First-principles data

We ran r2SCAN on Mg9V2O12 in C2/m and found that its density ρ is 3.85 g/cm³, its formation energy with respect to competing phases is 36 meV atom⁻¹ and its E_coh per atom is 5.43 eV/atom.